Calculated properties

We ran DFT-PBEsol on brannerite-type zinc metavanadate (space group C2/m) and found that its net spin moment is 0.00 μB/atom.
We ran DFT-r2SCAN on Cs₂LiTlF₆ (space group C2/m) and found that its net spin moment is 0.00 μB/atom.
When PbBr₆ (space group C2/m) is calculated with DFT-r2SCAN, the net spin moment is 0.00 μB/atom.
We ran DFT-r2SCAN on BaGa (space group Cmcm) (remark: the magnetic order is undecided) and found that its net spin moment is 0.27 μB/atom.
When VCoB3 (space group Cmcm) is calculated with DFT-r2SCAN (remark: the magnetic order is undecided), the net spin moment is 0.05 μB/atom.
We ran DFT-r2SCAN on KBaNb₂N₄ (space group P2₁/m) and found that its net spin moment is 0.00 μB/atom.
We ran r2SCAN+rVV10 on RbCaBi (space group P4/nmm) and found that its net spin moment is 0.00 μB/atom.
When KPdSb (space group Cmcm) is calculated with DFT-r2SCAN, the net spin moment is 0.00 μB/atom.
We ran DFT-r2SCAN on MgSc₂O₄ (space group R3m) and found that its net spin moment is 0.00 μB/atom.
We ran r2SCAN+rVV10 on Pd2ZrTe2 (space group I-42d) and found that its net spin moment is 0.00 μB/atom.
When Hf₃ZnB₄ (space group P6̄m2) is calculated with DFT-r2SCAN, the net spin moment is 0.00 μB/atom.
When LiLaBiAs (space group P4/nmm) is calculated with DFT-PBEsol, the net spin moment is 0.00 μB/atom.